DFT results

C substituting for Si at the Σ5 (210)[001] symmetric tilt grain boundary in diamond-cubic Si (solute on the Si sublattice 3.6 Å from the boundary plane, charge state 0, coverage one atom per 0.99 nm²) was studied in r2SCAN (remark: not checked against measurements), where its segregation energy relative to a substitutional site in bulk Si (negative = favorable segregation) equals 0.11 eV.